Computed values

TmPt3 (space group Pm-3m) | DFT-r2SCAN | interband ε2 (3 eV): 20 | interband ε2 (5 eV): 12
LaYRu4P4 (space group P4/mmm) | DFT-r2SCAN | interband ε2 (0.5 eV): 31 | interband ε2 (0.75 eV): 22 | interband ε2 (1 eV): 21 | interband ε2 (1.25 eV): 15 | interband ε2 (1.5 eV): 13 | interband ε2 (2 eV): 12
Ti2MnIr (space group P4/mmm) | DFT-r2SCAN | interband ε2 (3 eV): 27 | interband ε2 (5 eV): 13
Y2IrAuGa4 (space group Amm2) | DFT-r2SCAN | interband ε2 (3 eV): 16 | interband ε2 (5 eV): 9.8